compound & space group & system & method & remark & result \\
\hline
MgTaRh2 & P4/mmm & - & GGA-PBEsol & without LO-TO splitting & highest optical phonon frequency at Γ 290 1/cm \\
L21 MnPd2In & - & at 2.5 GPa & GGA-PBEsol & without LO-TO splitting & highest optical phonon frequency at Γ 196 1/cm \\
Sr4PbSe5 & I4/m & - & HSE & - & calculated band gap 2.73 eV \\
BVO4 & I41/amd & - & PBEsol+U & - & calculated band gap 1.35 eV \\